Calculated properties

- (101)-oriented alpha-cristobalite SiO₂ with a silanol number of 4.9 OH/nm2 (all single silanols), reaction O-Si(SiCl3)Cl2* + H2O2 → O-Si(SiCl3)Cl(OOH)* + HCl (co-reactant's ligand exchange; following O-H* + Si2Cl6 → O-Si(SiCl3)Cl2* + HCl; the grafted Si is bonded to one O of the surface; SiCl3 = trichlorosilyl), simulation cell of area 1.63 nm²: HSE06-D3(BJ)//r2SCAN+rVV10 with a ωB97M-V cluster correction (remark: r2SCAN+rVV10 missed its lab check on barriers) activation energy Ea measured from the adsorbed state 0.91 eV, relative energy of the TS (separated reactants = 0) 0.30 eV, backward activation energy from the adsorbed product complex 0.68 eV, overall activation energy (maximum energy increase from any state to any later state, including desorption) 0.91 eV
- H-terminated Ge(001)-(2×1) except at the reaction site, reaction GeH2* → Ge* + H2(g) (elimination from an adsorbed fragment; the group's H leaves with one of its own H atoms) bridging neighbouring atoms of two dimers in one row (Ge and Ge), surface supercell of 2.56 nm²: ωB97M-V//r2SCAN+rVV10 (remark: not checked against measurements) activation barrier 1.79 eV, backward barrier from the adsorbed products 1.14 eV